Simulation summary

| compound | case | theory | remark | energy of reaction with all species adsorbed separately [eV] |
|---|---|---|---|---|
| reaction Ru(acac)2(CO)2* → Ru(acac)(CO)2* + acac* on Al/Ru-terminated RuAl(110) | acac: acetylacetonate | RPBE//rev-vdW-DF2 | this method puts whole depositions too far uphill | -1.40 |
| CH$_{3}$C(CH$_{3}$)N* → CH$_{3}$C(CH$_{2}$)N* + H* step on a η2-CuAl(001) slab with Al/Cu termination, Miller indices referred to axes b < c < a | - | rev-vdW-DF2 | not checked against measurements | -0.02 |
| reaction SiF* → F* + Si* on Si-terminated ZrSi2(021) (axes c < a < b) | - | optB88-vdW//rev-vdW-DF2 | not checked against measurements | -0.04 |
| SiH$_{2}$I$_{2}$(ads) → SiHI$_{2}$(ads) + H(ads) on WSi$_{2}$(112) (tetragonal, Si termination, I precoverage 5.6 nm⁻²) | A = 1.24 nm² | rev-vdW-DF2 | not checked against measurements; the surface itself rearranges; the layer rearranges into a higher form than its reference, and a lower one may exist; the layer has a lower arrangement that the search missed; may include a further rebuilding of the surface | 0.29 |